Mg4Sc3Ag in P4/mmm, (110) surface, 12.3 Å film | GGA-PBEsol | work function: 3.8 eV
BaPbSrCaTe4 in P2/m | r²SCAN (remark: doubtful) | mean electron effective mass: 0.29 electron masses
ScPtGe in Pnma, (001) surface, 11.1 Å film | HSE | work function: 3.5 eV
CaHOAt(0 1 0) slab in C2/m, t_film = 6.2 Å | GGA-PBEsol | electron affinity: 2.3 eV